1. amorphous SiO2 surface with OH at an areal density of 4.1 nm⁻², C atom (in C6H16N, which has no bond to the surface; bonded to 3 H and C; one of 3 alike) of reacted NEt3 (turned into C6H16N (with H from the slab, with no bond to the surface)), coverage = 0.69/nm2: r2SCAN+rVV10 (remark: one small patch, and a learned potential made the glass; the surface is metastable, as it has a lower form; other products may be lower) bond length C-H 1.09 Å, bond length C-C 1.51 Å, height above the adsorbate-free surface's top heavy atom 0.7 Å